{"formula": "hydroxylated (0001) surface of wurtzite ZnO with 5.6 bridging OH groups per nm²", "case": "reaction Ru(dmbd)(CO)3 → Ru(dmbd)(CO)2* + CO (Ru(dmbd)(CO)3 = tricarbonyl(2,3-dimethylbutadiene)ruthenium), 1.08 nm² cell", "xc": "r²SCAN+rVV10", "remark": "the polar slab has an unscreened field", "newly formed Ru-O bond length in the product [Å]": 2.20}
{"formula": "hydroxylated monoclinic ZrO₂(1̄11) with 4.5 bridging OH nm⁻²", "case": "reaction O-H* + Ru(EtCp)(dmpd) → O-Ru(EtCp)* + Hdmpd (Ru(EtCp)(dmpd) = (2,4-dimethylpentadienyl)(ethylcyclopentadienyl)ruthenium), 1.33 nm² cell", "xc": "r²SCAN+rVV10", "newly formed Ru-O bond length in the product [Å]": 2.00}